Computed values

Q: What does r²SCAN give for GaZn<sub>2</sub>Au [P4/mmm, tetragonal] (remark: doubtful)?
A: The ⟨v<sub>F</sub>⟩ is 9.962 10⁵ m/s.

Q: What does LDA give for tetra-auricupride (CuAu) (-2.4% uniaxial strain along [001]) (remark: doubtful)?
A: The ⟨v<sub>F</sub>⟩ is 9.560 10⁵ m/s.

Q: What does optB88-vdW give for B2 AlPt [Pm-3m] (remark: doubtful)?
A: The ⟨v<sub>F</sub>⟩ is 9.231 10⁵ m/s.

Q: What does LDA give for RhPt [P4/mmm] (remark: doubtful)?
A: The ⟨v<sub>F</sub>⟩ is 4.050 10⁵ m/s.

Q: What does PBEsol give for Zn<sub>2</sub>InZr [P4/mmm, tetragonal] (remark: doubtful)?
A: The ⟨v<sub>F</sub>⟩ is 6.094 10⁵ m/s.

Q: What does PBEsol give for GaInZrY [P4mm, tetragonal] (on the lattice of ScZrInGa) (remark: doubtful)?
A: The ⟨v<sub>F</sub>⟩ is 3.070 10⁵ m/s.

Q: What does SCAN+rVV10 give for alpha-Ta<sub>2</sub>C [P-3m1, trigonal] (-0.8% biaxial strain in the (11-20) plane) (remark: doubtful)?
A: The ⟨v<sub>F</sub>⟩ is 4.533 10⁵ m/s.

Q: What does SCAN give for Ti<sub>2</sub>CS [R3m, rhombohedral]?
A: The ⟨v<sub>F</sub>⟩ is 3.272 10⁵ m/s.

Task: estimate the LDA (VWN) result for Zn2SbTe [P-6m2] (remark: doubtful).
Answer: ⟨v<sub>F</sub>⟩ 7.716 10⁵ m/s

Task: estimate the HISS result for PtSrBa [I4mm, tetragonal] (on the lattice of BaSrCu) (remark: doubtful).
Answer: ⟨v<sub>F</sub>⟩ 3.300 10⁵ m/s

Task: estimate the MS-PBEl result for L12 Ni<sub>3</sub>Ge (-4.5% biaxial strain in the (111) plane, other dimensions held).
Answer: ⟨v<sub>F</sub>⟩ 1.740 10⁵ m/s, E(ε) − E(0) 82.74 meV atom⁻¹ and avg. in-plane stress (+ = tension) -31.23 GPa

Task: estimate the PBEsol result for CdAuNi<sub>2</sub> [P4/mmm, tetragonal].
Answer: ⟨v<sub>F</sub>⟩ 2.863 10⁵ m/s, arithmetic mean of the Voigt and Reuss shear moduli 44.87 GPa, E<sub>Hill</sub> 123.5 GPa, c<sub>11</sub> 238.6 GPa, c<sub>12</sub> 106.6 GPa and c<sub>13</sub> 160.5 GPa